DFT results

compound  space group  case  method  remark  result
Ba3ZrRu2O9  P63/mmc  Pb substituting for Ru, 1 in 4  HSE06  doubtful: the cells may be in different spin or electronic states, so their differences needn't come from the stated change  substitution energy E_sub 1.07 eV
Zn₄CdSeTe₄  R3m, #160  (11-20) slab, 8.6 Å slab  PET-OMat-S+D3(BJ) (machine-learned potential)  -  surface energy per unit area 0.38 J/m^2
LuLaCs₂S₄  P-3m1, #164  neutral interstitial O atom, 32-site supercell, all Δμ = 0 relative to the elemental phases  LDA  doubtful: it includes the strain energy of another functional's geometry  E_form -1.63 eV
SnNi₂La₂  P2/m, #10  -  r2SCAN  -  cell volume per atom 22.8 Å3/atom